DFT results

When Cs<sub>2</sub>KLuCl<sub>6</sub> [Fm-3m] is calculated with PBEsol, the min. optical phonon freq. at Γ (imag. as negative) is -42.61 cm-1, the average ε<sub>∞</sub> is 2.696, the static refractive index n(0) averaged over directions is 1.642 and the linear birefringence (e-ray index minus o-ray index) is 0.000.
We ran HSE12 on BaOs<sub>2</sub>O<sub>6</sub> [P-31m] and found that its min. optical phonon freq. at Γ (imag. as negative) is -192.2 cm-1.
When Sc<sub>2</sub>S<sub>2</sub>Te [Immm] is calculated with PBEsol, the min. optical phonon freq. at Γ (imag. as negative) is 48.80 cm-1.
When Sn<sub>2</sub>Se<sub>3</sub> (tin sesquiselenide) [R-3m] is calculated with r2SCAN+rVV10, the min. optical phonon freq. at Γ (imag. as negative) is 45.73 cm-1.